Computed values

Formula  Space group  Case  Theory  Remark  Result  observed
SrFeN2  P21/c  (110) surface, 8.8 Å film  N12  -  electron work function 1.77 eV  -
CrW  -  (001) film, about 12 Å thick, with Ta for the outermost W  PBEsol  -  density of states N(E) averaged over approximately E_F ± 0.2 eV 1.202 states/eV per atom  -
AlGa₂CrO₆  No. 146  -  r²SCAN+rVV10  -  calculated maximum bandgap in the neighbourhood of the Fermi energy 3.266 eV; calculated energy separation between the highest filled and lowest empty states 3.266 eV  -
Pt2Si3  P63/mmc  Cd substituting for Pt, 1 in 12  OFR2  doubtful: it includes the strain energy of another functional's geometry  substitution energy E_sub 3.15 eV  -
scheelite-type VScO₄ (001)  -  10.6 Å film  r2SCAN  -  valence band maximum below the vacuum level 8.12 eV  -
ScMgSe₂  No. 164  Cl_Se (next to 3 Mg and 3 Sc), 1 in 18  r²SCAN+D3(BJ)-ATM+SOC  -  density of states N(E) averaged over approximately E_F ± 0.4 eV 0.390 states/eV per atom  -
Y₆Si₂SbTe₃  No. 2  In_Si, 1 in 6  r2SCAN  -  substitution energy E_sub 1.35 eV  -
W5TaMo3  Imm2  -  EAM (force field)  -  bulk modulus 279 GPa  -
Au₃Mg₅  No. 140  -  LDA  doubtful: it includes the strain energy of another functional's geometry  enthalpy of formation -0.55 eV/atom  -
Sb₂SSeI₂  No. 6  sheet, 1 layer  HSE06+D3(BJ)  doubtful: it includes the strain energy of another functional's geometry  enthalpy of formation -0.35 eV/atom  -
CaO (101̄0)  No. 194  10.3 Å film  PBEsol  -  surface energy γ 0.79 J/m²  CaO (Fm-3m): mean surface energy = 1.31 J/m² (heat of solution)
Hf₆ScN₈  No. 225  Sc_Hf⁰, 30-atom cell  r2SCAN  -  density of states N(E) averaged over approximately E_F ± 0.4 eV 0.141 states/eV per atom  -
Gd3Cu3Sb4  I-43d  neutral Cu vacancy, 40-atom cell  HSE06  doubtful  calculated maximum bandgap in the neighbourhood of the Fermi energy 0.419 eV  -
Al₆AsP₅  No. 8  -  LDA  doubtful  m_e* 0.31 m_0  -
Li8Pb3  C2/m  -  HSE06  doubtful: it includes the strain energy of another functional's geometry  enthalpy of formation -0.38 eV/atom  -
Pt₄Mo₅  No. 139  -  MEAM (force field)  -  elastic constant C44 138.7 GPa; Voigt-Reuss-Hill Poisson ratio ν_VRH 0.343; longitudinal acoustic velocity (polycrystalline average) 5.122 km/s; S-wave velocity of the polycrystalline material 2.503 km/s; elastic-constant Debye temperature T_D 339.6 K  -
Ta₂Zn₃O₈  No. 15  Au_Zn (site 2 of 2), 1 in 6  LDA  -  net magnetic moment of the simulation cell (spin only) 0.995 μ_B; maximum atom-resolved spin moment 0.432 μ_B  -
RuB (101̄0)  No. 194  12.3 Å film  SG4  -  electron work function 5.07 eV  -
LiAuS2  C2/m  -  PBEsol  -  volume per atom 19.0 Å3/atom  -
SnTl₂MgS₄  No. 121  -  HSE06  -  length of lattice vector a 7.950 Å; c-axis lattice parameter 6.580 Å  -
Sc₇CBr₁₂  No. 146  I_Br (site 3 of 4), 1 in 24  PBEsol  -  density of states N(E) averaged over approximately E_F ± 0.4 eV 0.406 states/eV per atom  -
Zn₃Ni₂PtZr₃ (101̄0)  No. 189  18.0 Å film  LDA  -  electron work function 4.00 eV  -
ZnCd₂Te₃ (100)  No. 5  20.2 Å film  PBEsol  -  valence band maximum below the vacuum level 5.21 eV  -
Y8SnSb3Te4  R-3m  neutral Y vacancy (next to 3 Sb and 3 Te), 32-atom cell, from the pure elements  r2SCAN  -  energy of formation 1.97 eV  -